Computed values

* ZnMg<sub>3</sub>Hg<sub>2</sub>SSe<sub>5</sub> (No. 8): PBEsol harmonic average of the effective mass of holes over crystal directions 0.307 m_0, mixing enthalpy with respect to Cm Hg<sub>2</sub>Zn<sub>4</sub>SSe<sub>5</sub> and Cm Hg<sub>2</sub>Mg<sub>4</sub>SSe<sub>5</sub> 4.085 meV/atom
* AgCu (P4/nmm), (100) surface, 5.7 Å film: r2SCAN γ<sub>surf</sub> 1.33 J/m²